Simulation summary

r2SCAN meta-GGA predicts that tetragonal Nb7C2 [I4/mmm] has a net spin moment of 0.00 Bohr magnetons per atom. HSE06 hybrid DFT gives orthorhombic FeF3 [Pmma] an E_form of -2.69 eV atom⁻¹. Experimentally, FeF3 (R-3c) has a formation enthalpy of -1020 kJ/mol. r2SCAN meta-GGA gives orthorhombic Cd2Au2S3 [F222] a volume of 24.5 Å³/atom. r2SCAN+rVV10 predicts that monoclinic Bi3S5 [C2/m] has an E_form of -0.39 eV atom⁻¹.